First-principles data

Formula	Symmetry	Functional	Result
CoTaO₄	C2/m	r2SCAN+U	magnitude of CQ(Ta) 627 MHz; frequency of the uppermost Ta NQR line 126 MHz
Au₃SnP₇	P2₁/m	r2SCAN	r2SCAN band gap without spin-orbit coupling 0.12 eV
Ba₄BiScTi₄O₁₅	Cmmm	r2SCAN	closest Ti–O contact distance 1.91 angstrom; closest Sc–O contact distance 2.00 angstrom; closest Bi–O contact distance 2.76 angstrom; closest Ba–O contact distance 2.81 angstrom
MgPtAl	P-62m	r2SCAN	plasma frequency ωp 5.54 eV; r.m.s. Fermi speed 7.84 ×10⁵ m/s; bulk resistivity × electron mean free path 13.0 ×10⁻¹⁶ Ω m²; lowest free-carrier plasma energy 5.48 eV; max. plasma freq. 5.57 eV; ρλ product along the best axis 12.5 ×10⁻¹⁶ Ω m²
BaCa₂BiAs	P4mm	r2SCAN+rVV10	number of electrons in occupied 5p states per Ba atom 6.0; barium 5p band centre (filled states only, valence band top at zero) -13.34 eV; number of electrons in occupied 6s states per Bi atom 1.8; bismuth 6s band centre (filled states only, valence band top at zero) -9.16 eV; number of electrons in occupied 6p states per Bi atom 4.9; bismuth 6p band centre (filled states only, valence band top at zero) -0.56 eV
Nb3Se3S	P63/m	r2SCAN	Nb 4d projected DOS at the Fermi level (states/eV per Nb atom) 0.80; Se 4p projected DOS at the Fermi level (states/eV per Se atom) 0.15; S 3p projected DOS at the Fermi level (states/eV per S atom) 0.20
Sr₂ZrNbO₆	P4/mmm	HSE06	max. abs. magnetic moment per Nb atom (within atomic spheres) 0.25 μB
CaTmInCl₆	P3̄1c	r2SCAN+rVV10	electron effective mass in the ab plane 1.8 mₑ; electron effective mass along c 0.99 mₑ
FeNi6Al3	P21/m	r2SCAN	average Bader charge of Fe 0.34 e; average Bader charge of Ni -1.00 e; average Bader charge of Al 1.89 e
LaInAl₃	Imma	r2SCAN	Im ε_inter at ħω = 3 eV 13; Im ε_inter at ħω = 5 eV 7.3
titanium dodecaberyllide (TiBe₁₂)	I4/mmm	r2SCAN	width of the hyperbolic region 0.00 eV; average interband ε₂ between 800 and 2500 nm 23
K2Cu2PuSe4	C2/m	r2SCAN+rVV10	magnitude of CQ(Cu) 4.79 MHz; frequency of the uppermost Cu NQR line 2.66 MHz
VFePdPt	I-4m2	r2SCAN	formation energy -0.35 eV atom⁻¹
Nb₂V₃P₂	C2/m	r2SCAN	average Bader volume per Nb atom 15.6 Å^3; average Bader volume per V atom 11.2 Å^3; average Bader volume per P atom 17.1 Å^3
La4NSe2S	P2/m	r2SCAN+rVV10	unscreened Drude plasma frequency ħω_p 2.87 eV; minimum unscreened plasma energy over polarizations 2.39 eV; lowest-energy plasmon 2.02 eV; transparency window width above the plasmon energy 0.00 eV; plasmonic figure of merit −ε′/ε″ at 633 nm 0.39; opaque-surface solar absorptance α_sol 55 %
NiF3	R-3	r2SCAN+U	average Bader charge of Ni 1.75 e; average Bader charge of F -0.58 e